DFT results

| Crystal | Space group | Case | lab value | Functional | Remark | Surface energy σ [J m-2] |
|---|---|---|---|---|---|---|
| tantalum iridium silicide TaIrSi2 | Pmn21, orthorhombic | (100)-oriented surface, 6.2-Å-thick slab | - | PBE | - | 1.31 |
| θ-Al2O3(001) surface | C2/m, monoclinic | 11.0-Å-thick slab | Al2O3 (phase not stated): mean surface energy 0.905 J/m² (polycrystal) | PBE | - | 1.43 |
| hcp Re(11-20) surface | P63/mmc, hexagonal | 9.6-Å-thick slab | - | PET-MAD-S 1.6 (machine-learned potential) | - | 3.53 |
| Rh-Co compound RhCo | P-6m2, hexagonal | (11-20)-oriented surface, 7.9-Å-thick slab | - | PET-OMat-S (machine-learned potential) | - | 2.37 |
| TiNiGeSi | Pmn21 | (100) surface, 7.7 Å film | - | SevenNet-0 (machine-learned potential) | - | 1.13 |
| potassium sodium selenide KNaSe | F-43m, cubic | (110)-oriented surface, 5.2-Å-thick slab | - | r2SCAN | - | 0.22 |
| zirconium tin selenide ZrSnSe4 | Imma, orthorhombic | (110)-oriented surface, 10.9-Å-thick slab | - | PBE | - | 0.19 |
| rubidium calcium hydride Rb2CaH4 | I4/mmm, tetragonal | (001)-oriented surface, 7.3-Å-thick slab | - | WC | doubtful: it includes the strain energy of another functional's geometry | 0.13 |
| In2CO(11-20) surface | P3m1, trigonal | 5.6-Å-thick slab | - | PBE | - | 0.94 |
| gallium aluminum antimonide Ga2AlSb3 | P3m1, trigonal | (11-20)-oriented surface, 4.4-Å-thick slab | - | r2SCAN | - | 0.48 |
| Pt2AgCu4Al3 | Cm | (010) surface, 6.3 Å film | - | MACE-MPA-0 (machine-learned potential) | - | 1.11 |
| tantalum silicide Ta2Si | I4/mcm, tetragonal | (101)-oriented surface, 9.8-Å-thick slab | - | PET-OMat-S (machine-learned potential) | - | 2.52 |
| strontium copper nickel arsenide SrCuNiAs2 | I-4m2, tetragonal | (100)-oriented surface, 8.3-Å-thick slab | - | LDA | doubtful: it includes the strain energy of another functional's geometry | 1.07 |
| rock-salt InN | Fm-3m | (001) surface, 9.3 Å film | - | PBE | doubtful: it includes the strain energy of another functional's geometry | 0.67 |
| NaBiSeTe(11-20) surface | R3m, rhombohedral | 8.7-Å-thick slab | - | PBE | - | 0.29 |
| titanium tin selenide TiSnSe4 | Imma, orthorhombic | (110)-oriented surface, 8.0-Å-thick slab | - | r2SCAN | doubtful: it includes the strain energy of another functional's geometry | 0.26 |
| cesium rubidium fluoride CsRbF2 | R-3m, rhombohedral | (11-20)-oriented surface, 6.3-Å-thick slab | - | PBE | - | 0.29 |
| alpha-Zr | P63/mmc | (0001) surface, 7.8 Å film | Zr (α (hcp), P63/mmc): mean surface energy 1.9 J/m² | PBEsol | doubtful: it includes the strain energy of another functional's geometry | 1.78 |
| tetragonal WSi2(110) surface | I4/mmm, tetragonal | 4.5-Å-thick slab | - | PBEsol | doubtful: it includes the strain energy of another functional's geometry | 2.50 |
| Mo-Ru compound MoRu | P-6m2, hexagonal | (11-20)-oriented surface, 4.2-Å-thick slab | - | r2SCAN | doubtful: it includes the strain energy of another functional's geometry | 2.74 |
| SnGeSeTe(11-20) surface | R3m, rhombohedral | 8.3-Å-thick slab | - | LDA | - | 0.39 |
| Li-Au-Sn compound LiAuSn2 | P-3m1, trigonal | (10-10)-oriented surface, 11.2-Å-thick slab | - | PET-OMAD-S (machine-learned potential) | - | 0.66 |
| La2SSe2 | P-6m2 | (11-20) surface, 9.3 Å film | - | PBEsol | doubtful: it includes the strain energy of another functional's geometry | 0.53 |
| Al2SeS | Pmn21 | (100) surface, 11.2 Å film | - | PBE | - | 0.56 |